{"formula": "NiAs-type CuSn(10-10)", "sg": "P63/mmc, #194", "case": "3.6 Å thick film", "xc": "r²SCAN", "WF [eV]": 4.39}
{"formula": "cubic AlN", "sg": "F-43m, #216", "case": "point defect Cd_Al, 1 out of 27", "xc": "PBE", "a [Å]": 4.431, "average distance from the impurity site to the 4 nearest atoms [Å]": 2.168, "per-atom volume change ΔV/V_0 [%]": 1.700}
{"formula": "B4Fe2Mo", "sg": "Immm, #71", "xc": "LDA (VWN)", "mean density of states in a window of roughly ±0.2 eV centred on E_F [states/eV per atom]": 0.571, "spin polarization near the Fermi level [%]": -57.96, "largest single-site spin moment (m_max) [μ_B]": 0.670}
{"formula": "L12 Pd3Pt", "sg": "Pm-3m", "xc": "AM05", "remark": "doubtful: it includes the strain energy of another functional's geometry", "alloy formation energy referenced to the Fm-3m phases of palladium and platinum [meV per atom]": -20.67}
{"formula": "CdS", "case": "slab model of the (11-20) surface, thickness ≈ 8 Å", "xc": "r²SCAN", "ionisation energy [eV]": 6.39}
{"formula": "orthorhombic AgCl2Cs(001)", "case": "5.8 Å thick film", "xc": "HSE06@PBE", "ionisation energy [eV]": 6.64}
{"formula": "BiTaO4", "sg": "I41/amd", "case": "(110) surface, 5.3 Å film", "xc": "PBEsol", "surface energy [J/m²]": 0.55}
{"formula": "Ag", "sg": "R-3m, #166", "measured": "Ag (Fm-3m): density 10.5 g/cm³ (bulk)", "xc": "r²SCAN", "a [Å]": 2.910, "lattice constant c [Å]": 21.30, "calculated density [g/cc]": 10.32, "average nearest-neighbor distance [Å]": 2.901, "minimum atomic pair distance r_min [Å]": 2.901}